Simulation summary

Formula & Symmetry & System & Functional & Density of states N(E) averaged over approximately E$_F$ ± 0.2 eV [states/eV per atom] \\
\hline
Sc$_2$HfIr$_3$ & P4/mmm & - & vdW-DF3-opt2 & 0.390 \\
Rh & - & slab cut parallel to the (0001) plane, t ≈ 13 Å, outermost Rh atoms replaced with Pd & DFT-LDA & 1.737 \\